DFT results

Calculations on Lu3O4At [P4/mmm] with DFT-HSE06 yield a density ρ of 9.373 g/cc, a mean NN distance of 2.356 Å, a unit-cell parameter a of 3.900 Å, a cell length c of 9.305 Å and a d_avg (Lu site to first-shell neighbours) of 2.252 Å.